- Al2SiTe (space group I-42d, tetragonal), pair: Si Te: a learned potential, in random cells that it relaxed and DFT didn't chemical ordering energy from an ML potential on its own optimized structures, without DFT reoptimization 74 meV atom⁻¹
- intermetallic TiAu2 (space group I4/mmm, tetragonal), pair: Au Ti: a learned potential, in random cells that it relaxed and DFT didn't chemical ordering energy from an ML potential on its own optimized structures, without DFT reoptimization 221 meV atom⁻¹